Computed values

Task: estimate the PBEsol result for tetragonal Lu$_2$Ge$_2$O$_7$.
Answer: ΔH$_f$ -2.64 eV atom⁻¹

Q: What does PBEsol give for Ni$_3$Mg$_2$As (space group R$\bar{3}$m)?
A: The ΔH$_f$ is -0.40 eV atom⁻¹.